Simulation summary

According to r²SCAN+D3(BJ), a neutral I vacancy (site 2 of 2) in SnI$_{2}$O$_{6}$F$_{2}$ [P2$_{1}$] (44 atoms per supercell) has a total spin moment m$_{s}$ of the cell of 1 μB and a maximum local spin moment of 0.339 μB.

According to r²SCAN, Pb substituting for In in AgInPtO4 [Imma] (1 in 4) (remark: doubtful: the moment doesn't fit the electron count, so bands are partly filled on this k-mesh) has a total spin moment m$_{s}$ of the cell of 0.666 μB and a maximum local spin moment of 0.079 μB.

According to mTASK, a neutral Ca vacancy in CaSO$_{4}$ [I4$_{1}$/a] (24 atoms per supercell) has a total spin moment m$_{s}$ of the cell of 2 μB and a maximum local spin moment of 0.237 μB.

According to AM05, In substituting for Nb in ilmenite-type LiNbO3 [R-3] (1 in 8) has a total spin moment m$_{s}$ of the cell of 2 μB and a maximum local spin moment of 0.465 μB.

At the r²SCAN+D3(BJ) level, a neutral interstitial Cu atom in LaSc$_{3}$O$_{6}$ [R3] (40 atoms per supercell) shows a total spin moment m$_{s}$ of the cell of 1 μB and a maximum local spin moment of 0.244 μB.

According to LDA, a neutral Al vacancy (next to 4 Sb) in ordered In$_{0.25}$Al$_{0.75}$P$_{0.5}$Sb$_{0.5}$ [P3m1] (32 atoms per supercell) (remark: doubtful) has a total spin moment m$_{s}$ of the cell of 0.208 μB and a maximum local spin moment of 0.024 μB.

At the BEEF-vdW level, a neutral Sc vacancy (site 1 of 2) in Y$_{2}$Sc$_{4}$InN$_{7}$ [C2/m] (42 atoms per supercell) (remark: doubtful: the moment doesn't fit the electron count, so bands are partly filled on this k-mesh) shows a total spin moment m$_{s}$ of the cell of 1.137 μB and a maximum local spin moment of 0.114 μB.

According to r²SCAN+D4, substitutional As on the Se site in SiSSe [Cmmm] (site fraction 1/16) has a total spin moment m$_{s}$ of the cell of 1 μB and a maximum local spin moment of 0.405 μB.

At the PBEsol level, a neutral Zn vacancy (site 5 of 5) in CdZn5SSe5 [P3m1] (36-atom cell) (remark: doubtful: the moment doesn't fit the electron count, so bands are partly filled on this k-mesh) shows a total spin moment m$_{s}$ of the cell of 0.522 μB and a maximum local spin moment of 0.057 μB.

According to PBEsol, Au substituting for V (10-fold site) in SrV3O7 [Pmmn] (8.33% Au) has a total spin moment m$_{s}$ of the cell of 6 μB and a maximum local spin moment of 0.669 μB.

According to r²SCAN, a neutral P vacancy in Cs$_{2}$GeP$_{2}$ [Ibam] (30 atoms per supercell) has a total spin moment m$_{s}$ of the cell of 1 μB and a maximum local spin moment of 0.163 μB.

At the rVV10 level, a neutral Cl vacancy (site 1 of 3) in HMnCl$_{3}$ [P-1] (30 atoms per supercell) (remark: not the ground state) shows a total spin moment m$_{s}$ of the cell of 29 μB and a maximum local spin moment of 4.452 μB.